First-principles data

According to DFT-r2SCAN, ZnS [#186] (wurtzite-type, stretched along [2-1-10] with transverse and shear stresses relaxed to zero) has a bond distance r_Zn–S (bond with the largest elongation, ε_tensile = 12.5%) of 2.436 Å, a bond distance r_Zn–S (bond with the largest elongation, ε_tensile = 15%) of 2.462 Å, a bond distance r_Zn–S (bond with the largest elongation, ε_tensile = 17.5%) of 2.491 Å, a bond distance r_Zn–S (bond with the largest elongation, ε_tensile = 20%) of 2.519 Å, a bond distance r_Zn–S (bond with the largest elongation, ε_tensile = 22.5%) of 2.549 Å and a bond distance r_Zn–S (bond with the largest elongation, ε_tensile = 25%) of 2.581 Å.